Calculated properties

With r2SCAN+rVV10, we obtain for MgSSeZn (P3m1, no. 156) a magnetization M of 0.0 μB/atom.

With r2SCAN+rVV10, we obtain for Se4SnSrZn (Ama2, no. 40) a magnetization M of 0.0 μB/atom.

With DFT (r2SCAN), we obtain for YTi2N (Cmmm) a magnetization M of 0.0 μB/atom.

Calculations on C2H7NS (Cc, no. 9) with r2SCAN+rVV10 yield a magnetization M of 0.0 μB/atom.

With DFT (r2SCAN), we obtain for BaZn(CO3)F2 (P63/m) a magnetization M of 0.0 μB/atom.

With DFT (r2SCAN), we obtain for LaCuOS (lanthanum copper oxysulfide) (P4/nmm, no. 129) a magnetization M of 0.0 μB/atom.

Calculations on CrNa4O5 (P1, no. 1) with r2SCAN+U yield a magnetization M of 0.0 μB/atom.

Calculations on Sb2O5 (antimony(V) oxide) (C2/c, no. 15) with r2SCAN+rVV10 yield a magnetization M of 0.0 μB/atom.

With r2SCAN+U, we obtain for neodymium orthoferrite (NdFeO3) (remark: 4f moments left out) a magnetization M of 0.0 μB/atom.

With DFT (PBEsol), we obtain for As2Ge2Zr5 (Cmce, no. 64) a magnetization M of 0.0 μB/atom.

Calculations on As4Pd4Sr3 (Immm, no. 71) with r2SCAN+rVV10 yield a magnetization M of 0.0 μB/atom.

With hybrid DFT (HSE06), we obtain for Mn5O13Sr5 (P4/m, no. 83) a magnetization M of 0.0 μB/atom.